Simulation summary

Ba2AlNbO6 (Fm-3m, #225) by r2SCAN meta-GGA -> magnetic moment per atom 0.00 Bohr magnetons per atom